Compound & Space group & Case & Method & Remark & Result \\
\hline
VIr3 & Pm-3m & - & r2SCAN & - & N(E) within ~0.4 eV of E_F 0.567 states/eV per atom \\
PbCd2ZnSe4(010) surface & Cm & 6.4 Å thin film & HSE06 & - & calculated band gap E_g 2.33 eV \\
ZnInSn & F-43m & Al substituting for Zn, 1 in 8 & HISS & - & N(E) within ~0.4 eV of E_F 0.386 states/eV per atom \\
Au5AgGa2 & I4/mcm & neutral V_Au defect (6-fold site), 32-atom supercell, referenced to the pure elements & WC & doubtful: it includes the strain energy of another functional's geometry & ΔE_f 0.34 eV \\
ordered Ba0.5Sr0.5MnF6 & R-3m & - & r2SCAN & - & ΔE_f -3.36 eV/atom \\
Ni3ZnAl2 & P4/mmm & (110) surface, 8.1 Å film & HSE06 & - & calculated band gap E_g 0.00 eV \\
TaV2Fe3 & P4/mmm & neutral v_V defect, 24 atoms per supercell & r2SCAN & - & average outward movement of the atoms coordinating the defect site -0.007 Å; largest host-atom relaxation distance 0.120 Å \\
Ti2CF2 & P-3m1 & sheet, 2 ML & HSE06+D3(BJ) & - & calculated band gap E_g 0.00 eV \\
ordered Cd0.75Zn0.25S & R3m & neutral Zn_i defect, 32 atoms per supercell & DSH & - & calculated largest spacing between adjacent energy levels near the Fermi level 1.200 eV; calculated electronic gap between occupied and empty levels 0.915 eV; total spin moment per cell 0.000 μ_B; maximum local spin moment 0.000 μ_B \\
Hf4AuC2P(11-20) surface & P-6m2 & 5.0 Å thin film & PBEsol & - & N(E) within ~0.2 eV of E_F 0.635 states/eV per atom \\
YNi2CuGa4(11-20) surface & R-3m & 6.1 Å thin film & PBEsol & - & workfunction 4.38 eV \\
MnCu3Al4(110) surface & P4/mmm & 6.2 Å thin film & PBEsol & - & surface energy γ 1.34 J/m² \\
ordered In0.625Ga0.375P0.5As0.5 & R3m & Sb_P defect (site 3 of 4), 1 in every 12 substituted & HSE06 & - & substitution energy 0.76 eV \\
La2Zr2O7 & Fd-3m & - & HSE06 & - & calculated largest spacing between adjacent energy levels near the Fermi level 5.662 eV; calculated electronic gap between occupied and empty levels 5.662 eV \\
ordered W0.75Mo0.25SeTe & Pm & Br_Te defect (site 3 of 4), x_Br = 25% & optB88-vdW & - & N(E) within ~0.4 eV of E_F 0.283 states/eV per atom \\
Tl2PdClBr3 & Amm2 & (010) surface, 10.1 Å film & PBEsol & - & calculated minimum direct band gap 0.996 eV \\
Ta2AlRh5 & Fmm2 & closely spaced impurity pair & AM05 & doubtful: it includes the strain energy of another functional's geometry & E(pair) − E(isolated defects) 0.654 eV \\
FePt2 & I4/mmm & - & LDA & - & N(E) within ~0.2 eV of E_F 0.819 states/eV per atom; mean magnitude of the group velocity on the Fermi surface 4.652 10⁵ m/s; degree of spin polarisation around E_F -15.36 %; maximum local spin moment 2.921 μ_B \\
YCuSb2 & P4/nmm & (100) surface, 8.5 Å film & HSE06 & - & calculated band gap E_g 0.00 eV \\
CaV4O10 & Pm & - & PBEsol & - & N(E) within ~0.4 eV of E_F 0.255 states/eV per atom; degree of spin polarisation around E_F 30.32 %; maximum local spin moment 0.407 μ_B \\
TaMo4CN4 & P3m1 & - & LDA & - & N(E) within ~0.4 eV of E_F 0.409 states/eV per atom \\
CoPtCu4Al & Pm & - & HSE06 & doubtful: the cell isn't fully relaxed & N(E) within ~0.4 eV of E_F 0.284 states/eV per atom; degree of spin polarisation around E_F -12.58 %; maximum local spin moment 2.407 μ_B; ΔE_mix vs. R3m Pt2Cu4Al and R3m Co2Cu4Al -54.22 meV atom⁻¹ \\
Ca2Rh3Zn & R-3m & - & r2SCAN & - & cell length a 5.432 Å; lattice parameter c 12.42 Å \\
FrVTe2(001) surface & C2/c & 8.5 Å thin film & HISS & - & maximum local spin moment 2.285 μ_B \\
Li3UO4 & I4/mmm & (100) surface, 6.7 Å film & PBEsol+U+SOC & doubtful & net magnetization 0.02 μ_B/atom \\
SrPtCuAl5 & Imm2 & (010) surface, 7.3 Å film & BEEF-vdW & doubtful & N(E) within ~0.2 eV of E_F 0.586 states/eV per atom \\
Mn4CuS8(001) surface & F-43m & 4.6 Å thin film & PBEsol & not the ground state & N(E) within ~0.2 eV of E_F 0.602 states/eV per atom; degree of spin polarisation around E_F -20.97 %; maximum local spin moment 1.288 μ_B \\
Ca2AgCu4As3 & P-4m2 & neutral Cu_As defect (4-fold site), 30 atoms per supercell & r2SCAN & - & N(E) within ~0.4 eV of E_F 0.279 states/eV per atom \\
Ti2Ir2Co2ZnGa & P-4m2 & Al substituting for Zn, 1 in 4 & PBEsol+DMFT & - & largest long-lived d-shell local moment in the paramagnetic state 0.565 μ_B; largest instantaneous d-shell magnetic moment 1.554 μ_B \\
ordered Zr0.5Ti0.5Se0.5Te1.5 & Pm & - & rVV10 & - & N(E) within ~0.4 eV of E_F 0.475 states/eV per atom; G_VRH 18.90 GPa; isotropic Young's modulus in the Voigt–Reuss–Hill (VRH) scheme 47.15 GPa; Voigt-Reuss-Hill Poisson ratio ν_VRH 0.247 \\
MnNiCl6 & P-31m & neutral Cl_i defect, 24 atoms per supercell & LC-ωPBE & - & calculated largest spacing between adjacent energy levels near the Fermi level 6.869 eV; calculated electronic gap between occupied and empty levels 6.869 eV; total spin moment per cell 16 μ_B; maximum local spin moment 3.735 μ_B \\
BaPdSb2 & Cmcm & - & HSE06 & - & calculated band gap E_g 0.00 eV \\